Simulation summary

zinc-blende Si0.5Ge0.5, silicon–germanium divacancy, atomically ordered alloy, global-minimum geometry for each charge state q / HSE06 (remark: the spin is unsure; it may have changed its form; not checked against measurements) / ε(-1/-2) − E_VBM for the lowest-energy orientation under [110] uniaxial stress at -1% strain: 0.809 eV